LAK ΔSCF on r2SCAN geometries gives a Ga atom (neighbours O at 1.81, 1.86, 1.86 and 1.90 Å; nearest metal Ga at 2.94 Å) in amorphous 2:3:1 indium-gallium-zinc oxide (quenched, defect-free, sample ID 8) (remark: not checked against measurements; a learned potential made the glass) a core-level Ga 2p binding-energy shift (relative to its element's mean in the defect-free film) of 0.33 eV.